formula  space group  theory  result
Au₈In₂Al₃  Cmmm  r²SCAN  mean imaginary dielectric constant ε₂ due to interband transitions at wavelengths of 800 to 2500 nm 60
V₇Ru₆B₈  P6/m  r²SCAN  free-carrier plasma energy without interband screening 2.38 eV; minimum principal-axis bare plasma energy ħω_p,min 1.57 eV; solar absorptivity of the opaque material 39 %; T_vis of a 10 nm film 13 %; spectral width of the hyperbolic regime 0.00 eV; mean imaginary dielectric constant ε₂ due to interband transitions at wavelengths of 800 to 2500 nm 49
PtCuAuZn  Pmmm  r²SCAN  main component Vzz of the EFG tensor at Cu 2.40 ×10²¹ V/m²; Cu-site field-gradient asymmetry parameter 1; Cu quadrupolar coupling constant CQ (absolute value) 12.8 MHz; highest ν_NQR(Cu) 7.38 MHz; main component Vzz of the EFG tensor at Zn 3.05 ×10²¹ V/m²; Zn-site field-gradient asymmetry parameter 0.06
TiTaNiPt  P4mm  r²SCAN  main component Vzz of the EFG tensor at Ti 1.19 ×10²¹ V/m²; Ti-site field-gradient asymmetry parameter 0.00; Ti quadrupolar coupling constant CQ (absolute value) 7.12 MHz; highest ν_NQR(Ti) 1.53 MHz; main component Vzz of the EFG tensor at Ta 7.83 ×10²¹ V/m²; Ta-site field-gradient asymmetry parameter 0.00
AgSb  C2/m  r²SCAN  Fermi-level DOS projected onto Ag 4d orbitals (per eV per Ag atom) 0.048; Fermi-level DOS projected onto Sb 5s orbitals (per eV per Sb atom) 0.051; Fermi-level DOS projected onto Sb 5p orbitals (per eV per Sb atom) 0.39
Ba₄NiGa₃  Pmm2  r²SCAN  absorption cross section per unit volume of a small sphere in water from 400 to 700 nm 20 μm²/μm³; absorption cross section per unit volume of a small sphere in water from 700 to 1350 nm 7.2 μm²/μm³
BaHf15O31  P1  r²SCAN  electron effective mass along [100] 2.5 m₀; effective mass of electrons (2° from the normal to the a–c plane) 36 m₀
Ag₃PS₄  P4̄3n  r²SCAN  electron effective mass 0.25 m₀
Sc2ZnSi2  C2/m  r²SCAN  imaginary part of the interband dielectric function at 0.5 eV 75; imaginary part of the interband dielectric function at 0.75 eV 44; imaginary part of the interband dielectric function at 1 eV 31; imaginary part of the interband dielectric function at 1.25 eV 20; imaginary part of the interband dielectric function at 1.5 eV 18; imaginary part of the interband dielectric function at 2 eV 18
Sr₂Rh₃PtGe₄  P4̄m2  r²SCAN  4p-projected electron count per Ge site in the occupied bands 2.9; Ge 4p-band center vs. EF (occupied states) -3.51 eV
L12 MnPd3  Pm-3m  r²SCAN  total magnetic moment per atom 0.00 μB per atom
Rh3Ge2  Cmcm  r²SCAN  mean atoms-in-molecules (AIM) charge on Rh -0.30 e; mean atoms-in-molecules (AIM) charge on Ge 0.46 e
BaOs₂O₆  P3̄1m  r²SCAN  calculated direct band gap 1.07 eV; calculated energy gap including spin-orbit interaction 0.83 eV
AgMnAs₂O₇  C2  r2SCAN+U  ∂Eg/∂p 65.8 meV/GPa; calculated volumetric deformation potential of the energy gap -6.30 eV; calculated rate of change of the minimum vertical gap with the natural logarithm of volume -5.76 eV; relative change in magnetic moment per unit volumetric strain, (dM/M)/(dV/V) 0.79; B 95.7 GPa
Ba₂Ca₂BiSbS  I4mm  HSE06  calculated direct band gap 1.02 eV; calculated energy gap including spin-orbit interaction 0.56 eV; calculated lowest direct energy gap with spin–orbit effects 0.56 eV
Ti₅TaIn₂  I4/mmm  r²SCAN  In quadrupolar coupling constant CQ (absolute value) 153 MHz; highest ν_NQR(In) 25.5 MHz
Sr₂GaNbO₆  I4/m  r²SCAN  DOS effective mass md* of the conduction band 5.6 m₀; 300 K effective density of conduction-band states NC 3.3e+20 cm^-3; spacing of the two lowest CBs 0.00 eV; effective mass of holes 1.9 m₀; mdh* 6.6 m₀; effective density of states in the valence band at 300 K 4.2e+20 cm^-3
BaSrAl₂Ge₂  P3̄m1  r²SCAN  minimum aluminum–germanium bond distance d_min 2.49 Å; minimum strontium–germanium bond distance d_min 3.39 Å; minimum barium–aluminum bond distance d_min 3.55 Å
Ag₇VF₁₂  R3̄  r2SCAN shifted to the HSE06 gap  long-wavelength index of refraction 2.61; high-frequency dielectric constant 6.80; n(589 nm) 1.41; double refraction at long wavelengths 0.643; birefringence (λ = 589 nm) 0.540; E_onset (direct absorption, α = 1/μm) 0.92 eV
PuICl₂  Cmcm  r2SCAN+rVV10  total magnetic moment per atom 1.25 μB per atom
K2SBr6  Fm-3m  r2SCAN + SOC  bandgap (r2SCAN, SOC included) 1.31 eV
LaPdAuSn  P63mc  r²SCAN  Pd quadrupolar coupling constant CQ (absolute value) 39.7 MHz; highest ν_NQR(Pd) 11.9 MHz; main component Vzz of the EFG tensor at Sn 1.25 ×10²¹ V/m²; Sn-site field-gradient asymmetry parameter 0.00
Zr₃Mn₂In₃  P6̄2m  r²SCAN  absorption cross section per unit volume of a small sphere in water from 400 to 700 nm 15 μm²/μm³; absorption cross section per unit volume of a small sphere in water from 700 to 1350 nm 4.7 μm²/μm³
ZrCr₅P₃  P2₁/m  r²SCAN  Fermi-level DOS projected onto Zr 4d orbitals (per eV per Zr atom) 0.43; Fermi-level DOS projected onto Cr 3d orbitals (per eV per Cr atom) 0.57; Fermi-level DOS projected onto P 3p orbitals (per eV per P atom) 0.080
NaBaRh₄P₄  Cmmm  r²SCAN  mean imaginary dielectric constant ε₂ due to interband transitions at wavelengths of 800 to 2500 nm 20
YBi₂PuO₈  C2/m  r²SCAN  energy above the convex hull 93 meV per atom; atomisation energy per atom 5.10 eV/atom; mass per unit volume 7.49 g cm⁻³; ΔEf with SOC -2.187 eV/atom
Ca₂RhZn₆  P3̄m1  r²SCAN  mean imaginary dielectric constant ε₂ due to interband transitions at wavelengths of 800 to 2500 nm 52
LaPdBi  P6₃/mmc  r2SCAN+rVV10  CIELAB lightness 74; CIELAB red-green coordinate a* 3; CIELAB b* (+ yellow, − blue) 4; chroma C* 5
HgCr4Se8  F-43m  r²SCAN  minimum chromium–selenium bond distance d_min 2.50 Å; minimum mercury–selenium bond distance d_min 2.57 Å
CaPd₂Ga₅  Immm  r²SCAN  real part of the relative permittivity at 633 nm -14; ε″(633 nm) 26
HfCo₆Si₆  P6/mmm  r²SCAN  cell volume per atom 11.7 Å³/atom
ZnSnF₄  P1̄  r²SCAN  main component Vzz of the EFG tensor at Sn -19.2 ×10²¹ V/m²; Sn-site field-gradient asymmetry parameter 0.27